First-principles data

With r2SCAN meta-GGA, we obtain for vacancy-mediated Pd diffusion in WSi2 (I4/mmm, no. 139) (substituting for Si, as a complex with a vacant Si site) (remark: not checked against measurements; may not be converged with the cell's size) a solute–vacancy binding enthalpy at 0 K (positive when the pair is bound) of -0.32 eV.
With PBEsol on r2SCAN geometries, we obtain for vacancy-mediated Zn diffusion in Nb2N (P-31m, no. 162) (substituting for Nb, as a complex with a vacant Nb site) (remark: not checked against measurements) a solute–vacancy binding enthalpy at 0 K (positive when the pair is bound) of 0.16 eV.
Calculations on vacancy-mediated Na diffusion in MoC (P-6m2, no. 187) (substituting for Mo, as a complex with a vacant Mo site) with PBEsol on r2SCAN geometries (remark: not checked against measurements; the host rearranges differently round the pair and the lone vacancy) yield a solute–vacancy binding enthalpy at 0 K (positive when the pair is bound) of 1.40 eV.
With RPBE on r2SCAN geometries, we obtain for vacancy-mediated Y diffusion in CuAl2 (I4/mcm, no. 140) (substituting for Al, as a complex with a vacant Al site) (remark: not checked against measurements) a solute–vacancy binding enthalpy at 0 K (positive when the pair is bound) of 1.40 eV.
Calculations on vacancy-mediated Au diffusion in TaN (P-62m, no. 189) (substituting for Ta, as a complex with a vacant Ta site) with optB86b-vdW on r2SCAN geometries (remark: not checked against measurements; may not be converged with the cell's size) yield a solute–vacancy binding enthalpy at 0 K (positive when the pair is bound) of 0.32 eV.
Calculations on vacancy-mediated Hf diffusion in ZrSi2 (Cmcm, no. 63) (on Zr's site, paired with a Zr vacancy, axes c < a < b) with PBEsol on r2SCAN geometries (remark: not checked against measurements) yield a solute–vacancy binding enthalpy at 0 K (positive when the pair is bound) of 0.04 eV.
With RPBE on r2SCAN geometries, we obtain for Ge migration by the vacancy mechanism in RuTi (Pm-3m) (on Ti's site, paired with a vacancy of Ti) (remark: not checked against measurements) a solute–vacancy binding enthalpy at 0 K (positive when the pair is bound) of 0.03 eV.
With PBEsol on r2SCAN geometries, we obtain for Sb migration by the vacancy mechanism in CoSi2 (Fm-3m) (on Si's site, paired with a vacancy of Si) (remark: not checked against measurements) a solute–vacancy binding enthalpy at 0 K (positive when the pair is bound) of 0.35 eV.
Calculations on vacancy-mediated Sn diffusion in Ti3SiC2 (P6_3/mmc, no. 194) (substituting for Si, as a complex with a vacant Si site) with r2SCAN meta-GGA (remark: not checked against measurements) yield a solute–vacancy binding enthalpy at 0 K (positive when the pair is bound) of 0.00 eV.
With RPBE on r2SCAN geometries, we obtain for vacancy-mediated Au diffusion in RuAl (Pm-3m, no. 221) (starting from Au_Al + V_Al, lowest-energy pair with Au moved to the Ru site) (remark: not checked against measurements; a structure wasn't relaxed in its final electronic state; the lowest pair isn't fully relaxed; a lower, disordered structure isn't counted; the vacancy wasn't relaxed in its final electronic state) a solute–vacancy binding enthalpy at 0 K (positive when the pair is bound) of 0.45 eV.
With r2SCAN meta-GGA, we obtain for vacancy-mediated Cu diffusion in AuAl2 (Fm-3m, no. 225) (substituting for Al, as a complex with a vacant Al site) (remark: not checked against measurements) a solute–vacancy binding enthalpy at 0 K (positive when the pair is bound) of 0.07 eV.
With optB86b-vdW on r2SCAN geometries, we obtain for vacancy-mediated Bi diffusion in NbC (Fm-3m, no. 225) (substituting for Nb, as a complex with a vacant Nb site) (remark: not checked against measurements; the host rearranges differently round the pair and the lone vacancy) a solute–vacancy binding enthalpy at 0 K (positive when the pair is bound) of 0.38 eV.
With PBEsol on r2SCAN geometries, we obtain for vacancy-mediated K diffusion in Ru2Al3 (I4/mmm, no. 139) (substituting for Al, as a complex with a vacant Al site) (remark: not checked against measurements) a solute–vacancy binding enthalpy at 0 K (positive when the pair is bound) of 1.01 eV.
With PBEsol on r2SCAN geometries, we obtain for vacancy-mediated Sb diffusion in Ti2AlN (P6_3/mmc, no. 194) (substituting for Al, as a complex with a vacant Al site) (remark: not checked against measurements) a solute–vacancy binding enthalpy at 0 K (positive when the pair is bound) of 0.40 eV.
With r2SCAN meta-GGA, we obtain for vacancy-mediated Sb diffusion in ZrC (Fm-3m, no. 225) (substituting for C, as a complex with a vacant C site) (remark: not checked against measurements) a solute–vacancy binding enthalpy at 0 K (positive when the pair is bound) of 0.22 eV.
Calculations on Mg migration by the vacancy mechanism in NbB2 (P6/mmm) (on Nb's site, paired with a vacancy of Nb) with optB86b-vdW on r2SCAN geometries (remark: not checked against measurements) yield a solute–vacancy binding enthalpy at 0 K (positive when the pair is bound) of 0.03 eV.